We ran N12 on CaRuZn (Imma) and found that its near-Fermi-level density of states (DOS, window half-width ≈ 0.2 eV) is 0.617 states/eV per atom. When Hf5Pd (P4/mmm) is calculated with r2SCAN-L, the near-Fermi-level density of states (DOS, window half-width ≈ 0.2 eV) is 1.036 states/eV per atom. When CuAsTe (P-3m1) is calculated with DFT (LDA), the near-Fermi-level density of states (DOS, window half-width ≈ 0.2 eV) is 0.337 states/eV per atom. We ran DFT (LDA) on MoSiC2 (R3m) and found that its near-Fermi-level density of states (DOS, window half-width ≈ 0.2 eV) is 0.395 states/eV per atom and its average electron speed at the Fermi level is 3.075 10⁵ m/s. We ran OFR2 on YPdP (P6_3/mmc) ((0001) in-plane biaxial strain of +2%) (remark: doubtful: the average over energy may be far from the value at the Fermi level itself, and can even change the other way) and found that its near-Fermi-level density of states (DOS, window half-width ≈ 0.2 eV) is 0.325 states/eV per atom. We ran DFT-r2SCAN on BaSrPdAg (Amm2) and found that its near-Fermi-level density of states (DOS, window half-width ≈ 0.2 eV) is 0.481 states/eV per atom, its average electron speed at the Fermi level is 5.092 10⁵ m/s, its direction-averaged ωp is 3.545 eV and its bulk resistivity × MFP, directional mean is 23.85 10⁻¹⁶ Ω m². We ran DFT-r2SCAN on IrRhCuGa (F-43m) and found that its near-Fermi-level density of states (DOS, window half-width ≈ 0.2 eV) is 0.889 states/eV per atom and its average electron speed at the Fermi level is 3.971 10⁵ m/s. When Hf3Ge (Pm-3m) is calculated with mBEEF, the near-Fermi-level density of states (DOS, window half-width ≈ 0.2 eV) is 0.841 states/eV per atom and the average electron speed at the Fermi level is 3.966 10⁵ m/s. When IrCoNi2Si2 (P4mm) (on the lattice of IrPdNi2Si2) is calculated with DFT-PBEsol, the near-Fermi-level density of states (DOS, window half-width ≈ 0.2 eV) is 1.012 states/eV per atom, the spin polarization near EF is -56.39 % and the largest local spin magnetic moment μ_spin is 0.834 μB. We ran TM on TiTaInC (P6_3mc) and found that its near-Fermi-level density of states (DOS, window half-width ≈ 0.2 eV) is 0.321 states/eV per atom. When Li2OsCl6 (R-3) is calculated with DFT-PBEsol, the near-Fermi-level density of states (DOS, window half-width ≈ 0.2 eV) is 0.615 states/eV per atom, the spin polarization near EF is -99.76 % and the largest local spin magnetic moment μ_spin is 1.414 μB. We ran rSCAN on Re3SnGe2 (P6/mmm) (on the lattice of Mn3SnGe2) and found that its near-Fermi-level density of states (DOS, window half-width ≈ 0.2 eV) is 0.678 states/eV per atom. When vanadium diboride (R-3m) (cell parameters taken from WB2) is calculated with WC, the near-Fermi-level density of states (DOS, window half-width ≈ 0.2 eV) is 0.564 states/eV per atom and the average electron speed at the Fermi level is 3.869 10⁵ m/s. When Zr3Sn (P6_3/mmc) is calculated with DFT-PBEsol, the near-Fermi-level density of states (DOS, window half-width ≈ 0.2 eV) is 0.836 states/eV per atom. When Mn2CoSn (F-43m) (+2% biaxial strain in the (111) plane, other dimensions held) is calculated with DFT-r2SCAN, the near-Fermi-level density of states (DOS, window half-width ≈ 0.2 eV) is 0.179 states/eV per atom, the average electron speed at the Fermi level is 9.373 10⁵ m/s, the E_strain is 11.26 meV per atom and the average in-plane stress (σxx + σyy)/2 (tensile > 0) is 5.816 GPa. When Mg2ScSn (P4/mmm) is calculated with rVV10, the near-Fermi-level density of states (DOS, window half-width ≈ 0.2 eV) is 0.384 states/eV per atom and the average electron speed at the Fermi level is 6.325 10⁵ m/s.